{"formula": "monoclinic GaAl2N2P", "sg": "Cm", "case": "+2.4% biaxial strain in the (100) plane, other dimensions held", "xc": "DFT-PBEsol", "calculated energy gap [eV]": 0.26}
{"formula": "triclinic magnesium pyrovanadate", "sg": "P-1", "case": "+1.6% uniaxial strain along [100], other dimensions held", "xc": "HLE17", "calculated energy gap [eV]": 2.69}
{"formula": "monoclinic MgZn3S2Se2", "sg": "C2", "xc": "DFT (LDA)", "calculated energy gap [eV]": 1.79}
{"formula": "rhombohedral Ca3Zn3BiSb2H3", "sg": "R3", "xc": "DFT-HSE06", "calculated energy gap [eV]": 1.41}
{"formula": "hexagonal SnSTe", "sg": "P6_3mc", "xc": "HSE03+SOC", "calculated energy gap [eV]": 0.00}
{"formula": "Ti3Au", "sg": "P4/mmm", "case": "+2% biaxial strain in the (001) plane", "xc": "DFT-HSE06", "calculated energy gap [eV]": 0.00, "measured": "unstrained Ti3Au (A15, Pm-3n): band gap = 0 eV (a metal, no gap)"}
{"formula": "monoclinic ordered Zr0.5Ti0.5Te2", "sg": "P2/m", "xc": "r²SCAN+D3(BJ)-ATM+SOC", "calculated energy gap [eV]": 0.00}
{"formula": "NaAg3ZrS4", "sg": "P-43m", "xc": "RS-DDH+SOC", "calculated energy gap [eV]": 2.82}
{"formula": "orthorhombic BaYAgSe3", "sg": "Cmcm", "xc": "DFT-HSE06", "calculated energy gap [eV]": 2.11}
{"formula": "monoclinic Zr2NiPb", "sg": "P2_1/m", "xc": "DFT-r2SCAN", "calculated energy gap [eV]": 0.00}
{"formula": "A15 V3Sn", "sg": "Pm-3n", "case": "+0.5% biaxial strain in the (001) plane", "xc": "DFT-r2SCAN", "calculated energy gap [eV]": 0.00, "measured": "unstrained V3Sn (A15, Pm-3n): band gap = 0 eV (a metal, no gap)"}
{"formula": "rhombohedral ordered PbSe0.2Te0.8", "sg": "R3m", "xc": "DFT-PBEsol", "calculated energy gap [eV]": 0.29}
{"formula": "orthorhombic Ti3GeO8", "sg": "C222", "xc": "DFT-HSE06", "calculated energy gap [eV]": 3.95}
{"formula": "tetragonal K2RbPS4", "sg": "I-42m", "xc": "DFT-HSE06", "calculated energy gap [eV]": 3.83}
{"formula": "Rh7Ga", "sg": "Fm-3m", "case": "+2.4% uniaxial strain along [001]", "xc": "DFT-HSE06", "calculated energy gap [eV]": 0.00}
{"formula": "orthorhombic K2AuAs", "sg": "Cmcm", "xc": "DFT-HSE06", "calculated energy gap [eV]": 1.52}